DFT results

adlayer of IrCp on Ir(111), 1.61 nm² of surface per periodic cell / rev-vdW-DF2 / WF at 2.5 per nm² 3.90 eV / adsorbate Bader charge, averaged over the adlayer, at 2.5 adsorbates/nm² 0.15 e / WF at 3.1 per nm² 3.53 eV / adsorbate Bader charge, averaged over the adlayer, at 3.1 adsorbates/nm² 0.12 e / WF at 3.7 per nm² 3.32 eV / adsorbate Bader charge, averaged over the adlayer, at 3.7 adsorbates/nm² 0.10 e
gas-phase dissociative ionization e⁻ + AsH2(OEt) → AsH2⁺ + OEt + 2 e⁻ / PBE0-D3(BJ)//ωB97X-D3(BJ) (remark: not checked against measurements; a structure keeps a stray imaginary mode) / thermodynamic threshold energy at 0 K 12.14 eV
the reaction cyclo[CH(SiH2)CHCHCHCH]* → cyclo[CH(SiH)CHCHCHCH]* + H* on Ni/Si-terminated NiSi(010) (axes b < a < c) / rev-vdW-DF2 / Si–H distance in the transition state, breaking bond 1.78 Å / imaginary frequency of the transition state (magnitude, rigid slab) 343 1/cm / net Bader charge on the adsorbate in the activated complex -1.22 e / ZPE difference between transition state and initial state -0.06 eV
H2S adsorbed on Si(111) with monolayer CH3 termination of the top Si atoms, associative (non-dissociative) adsorption at 0.87 nm⁻² / r2SCAN+rVV10 / shortest adsorbate-surface S(ads)···H(surf) contact (non-bonded) 3.02 Å / largest change in d(S–H) from the free to the adsorbed molecule 0.002 Å
the gas-phase dissociation Al(nPr)Cl⁻ → AlCl + nPr⁻ / ωB97M-V//ωB97X-D3(BJ) (remark: not checked against measurements) / ΔE of dissociation at 0 K 2.80 eV
isolated Ru adatom at the B-type step of Ru(0001), triangular microfacet, with every third step-edge site occupied by Ag / RPBE (remark: the adatom is metastable, as it's lower once it enters or rearranges the surface; functionals disagree on its spin; the added element's arrangement is assumed) / energy at the lower step edge relative to the terrace -0.466 eV
fluorine-terminated m-ZrO2(-111) with a F surface density of 18.0 nm⁻², reaction Zr* + 4 F* + 2 CH4(g) → Zr vacancy + ZrF2(CH3)2(g) + 2 HF(g) at a top Zr atom (originally bonded to already come out onto the surface, 6.4 Å from its site, and has 6 F), on a reconstructed surface, cell area 1.33 nm² / ωB97M-V//r2SCAN+rVV10 (remark: r2SCAN+rVV10 missed its lab check on which materials etch; the surface has many rebuilt forms, and lower ones may exist; the surface is metastable, as it has a lower form) / overall energy of reaction per atom etched 7.30 eV
the gas-phase reaction SbH2(OH) → SbH + H2O / PBE0-D3(BJ) (remark: not checked against measurements) / enthalpy change of the reaction at 298 K 83.7 kJ mol⁻¹ / ΔrS(298 K, 1 bar) 126 J/(mol K)
one Li atom on free-standing monolayer 1H-TaS2 with one S vacancy in the upper face / rev-vdW-DF2 (remark: the same calculation in r2SCAN+rVV10 missed its lab check) / E_sheet + E_free atom − E_sheet+atom at the most stable site 3.30 eV / transition-state energy relative to the isolated atom, for passage through the sheet 0.43 eV / energy change on moving one Li atom from the bulk to its most stable site -1.74 eV / E_TS for penetration vs. bulk Li 1.99 eV / most favourable site energy, adatom on the perfect sheet taken as zero 0.28 eV / transition-state energy for passing through the sheet, relative to an adatom on the pristine sheet 4.02 eV
Σ59 (553)[1-10] symmetric tilt grain boundary in CsCl-type NiAl / r2SCAN (remark: not checked against measurements) / ideal work of separation 3.21 J/m^2
gas-phase dissociative electron attachment e⁻ + GeCl(NMe2) → Ge(NMe2)⁻ + Cl / r2SCAN-D4//ωB97X-D3(BJ) (remark: not checked against measurements; a ground state's spin is unsure) / thermodynamic threshold energy at 0 K 3.77 eV
AlN, hydrogen–titanium defect pair (H_i–Ti_Al), ground-state configuration in each charge state / DD-r2SCAN (remark: not checked against measurements) / relaxation volume in charge state -1 with the Fermi level at the valence band maximum 8.6 Å3 / trace of the relaxation volume tensor for q = -1, E_F at the CBM 1.6 Å3 / slope of defect formation energy vs. (001) biaxial tensile strain, charge state -1, Fermi level at VBM -280 meV/% / first derivative of the defect formation energy with respect to tensile strain, [100] uniaxial stress, q = -1, Fermi level pinned at the top of the valence band -100 meV/%
amorphous oxide with a metal composition of In:Ga:Zn = 10:1:1, Ga atom (bonded to 4 O; 3.20 Å from the defect) at interstitial H (charge +1; as a hydroxyl; nearest metals In at 2.6 Å, In at 2.6 Å, In at 3.0 Å, In at 3.1 Å and In at 3.2 Å) / r2SCAN (remark: not checked against measurements; a learned potential made the glass; includes a lasting rearrangement of the glass; without the cell's charged background, about 0.2 eV higher per unit of positive charge; with the core hole its sign may differ) / initial-state Ga 1s core-level shift (CLS) from the mean Ga binding energy in the defect-free film 0.03 eV / initial-state Ga 1s core-level shift (CLS) from the same atom's binding energy in the pristine structure 0.15 eV
MgO (Fm-3m, #225), Mg PKA, 184-atom simulation box at 0 K, 6 bonded O neighbours, impulse along [-0.03 0.87 1] at 41° to the direction towards one of them, Mg atom 3.0 Å forward along the recoil axis and 0.2 Å off it / r2SCAN molecular dynamics (remark: this method missed its lab check in oxides; may depend on the cell's size, as an interstitial ended nearer an image of its vacancy; from the kinematics of one head-on collision with a free atom) / threshold H ion energy for any lasting displacement damage 245 eV / threshold He ion energy for any lasting displacement damage 77.0 eV / threshold B ion energy for any lasting displacement damage 43.9 eV / threshold F ion energy for any lasting displacement damage 38.0 eV / threshold Ar ion energy for any lasting displacement damage 39.8 eV / threshold As ion energy for any lasting displacement damage 50.6 eV
reaction AlCpI2* → AlI2* + (Cp)* on Al-terminated Al3Ta(110) / optB88-vdW//rev-vdW-DF2 (remark: the same calculation in rev-vdW-DF2 missed its lab check) / E_TS − E_IS, with the adsorbed reactant as initial state 0.46 eV / apparent activation energy relative to the gas-phase reactant -2.13 eV
shorted FeCAP made of (001)-oriented Pca21 ZrO2 and (0001)-oriented, molybdenum-terminated MoN electrodes, monodomain ferroelectric 8 cation layers thick, NiAs-phase MoN strained to be commensurate with it, sharp interfaces, zero of polarization at cubic fluorite / PBEsol with a finer k-mesh on r2SCAN+rVV10 geometries (remark: the same calculation in r2SCAN+rVV10 missed its lab check; the electrode is strained by up to 7.6%; includes any change in the interface's bonding) / change in the interfacial barrier E_C − E_F on ferroelectric switching (P away from minus toward the electrode) -0.66 eV
aqueous conversion of [WO2(H3SiO4)(OH)(H2O)2] (distorted octahedral, singlet, ligand bound by 1 O, protonated at O ×3) to [WO(H3SiO4)(OH)3(H2O)] (octahedral, singlet, ligand bound by 1 O, protonated at O ×3), balanced by liquid water; ligand, in any protonation state: silicate / r2SCAN-D4/SMD//B3LYP-D4 with no outer waters (remark: not checked against measurements) / standard Gibbs energy change (ΔG°, 25 °C) 9.6 kJ mol⁻¹
amorphous SiO2 surface with an OH density of 4.1 nm⁻², reaction O-H* + Ge2H6 → O-GeH3* + GeH4, 1.45 nm² periodic slab, gas held at 10 Pa / transition-state theory on rev-vdW-DF2//r2SCAN+rVV10 (remark: this method missed its lab check on sticking probabilities; one patch of a glass that a learned potential made; the slab has a lower form; with estimated vibrations) / lg(k/s⁻¹) for the reaction starting from the adsorbed state, 250 °C -7.1
h-BN (P63/mmc), Pb on B's site, in the growth that favours it most, with chemical potentials relative to the elements of 0 eV for Pb and -1.77 eV for B / r2SCAN+rVV10 with HSE06 band edges (remark: not converged with the cell's size; not checked against measurements) / defect formation energy at the valence band maximum (q = +1) 6.05 eV / defect formation energy at the valence band maximum (q = -1) 9.26 eV / defect formation energy at the valence band maximum (q = -2) 14.94 eV / formation energy (E_F = E_g/2) 6.50 eV
wurtzite GaN with Y on 16.7% of the cation sites, (0001) film at -1% biaxial strain, one quasi-random Ga40Y8N48 cell / PBEsol (remark: not checked against measurements) / electromechanical coupling coefficient k_t² 3.7 %
nitrogen incorporated in place of oxygen in an amorphous In-Zn-O network (In-to-Zn ratio of 2 to 1), O site whose first shell was In at 2.10, 2.18, 2.26 and 2.26 Å, electron chemical potential at the CBM, atomic chemical potentials set by ½N2 and ½O2 / HSE06 (remark: a learned potential made the glass; not checked against measurements, and a related check on crystals missed; a single hole may be bound too weakly; one site in one model) / energy of formation for charge state 0 4.90 eV
amorphous ZrO2 on amorphous Al2O3, O vacancy (charge 0; 1.7 Å into the amorphous ZrO2 from the interface; nearest its centre are Al at 1.6 Å, Zr at 2.2 Å and Zr at 2.2 Å) in a stack / PBEsol on HSE06 geometries (remark: atoms' shifts narrowly missed their lab check; one small model of the interface) / defect-induced initial-state Al 2p CLS of a single atom at 1.6 Å from the centre of the defect -0.42 eV / initial-state Zr 3d core-level shift (CLS) in binding energy due to the defect for a single atom at 2.2 Å from its centre (lower in value of 2 inequivalent sites there) -0.10 eV / defect-induced chemical shift of the zirconium 3d binding energy (initial state, one atom, higher-valued of 2 environments at 2.2 Å from the defect centre) -0.04 eV / defect-induced initial-state O 1s CLS of a single atom at 2.4 Å from the centre of the defect 0.10 eV / defect-induced initial-state O 1s CLS of a single atom at 2.7 Å from the centre of the defect 0.11 eV / defect-induced initial-state O 1s binding-energy shift averaged over 2 atoms 2.8 Å from the defect center 0.11 eV
amorphous InGaZnO4 of low density (5.24 g/cm³), O atom (bonded to 1 In, 1 Ga and 1 Zn at 1.84 to 2.02 Å), defect-free, quenched sample 8 / LAK on r2SCAN geometries (remark: such values missed their lab check; a learned potential made the glass) / electric quadrupole coupling constant C_Q of the O-17 nucleus 4.87 MHz
bcc Mo asymmetric Σ75 (3 -4 0)/(2 -11 10) GB, 52.2° misorientation, with interstitial H, position 107 in the MLIP stability order of 210 sites (most stable = 1), coverage of 0.67 solute atoms per nm² / RPBE (remark: not checked against measurements) / impurity segregation energy from the most stable site in the molybdenum bulk (negative if the impurity is bound) -0.21 eV